DFT results

the study of a defect (r²SCAN, against HSE06's band edges) run on rhombohedral BeLiN in R3m, lithium vacancy (VLi) finished: defect's formation energy in mid-gap, under the growth that favours it = 1.06 eV